TiNiAl4 intermetallic (space group P-1) / HSE12 (remark: doubtful: it includes the strain energy of another functional's geometry) / energy relative to the F222 order -112.8 meV/atom